Computed values

Calculations on tetragonal LaCoSi [P4/nmm] with GGA-PBEsol yield a crystal density of 6.55 g cm⁻³. Calculations on rhombohedral Sc3FeCo8 [R3m] with r²SCAN yield a formation energy from the elements of -0.20 eV atom⁻¹.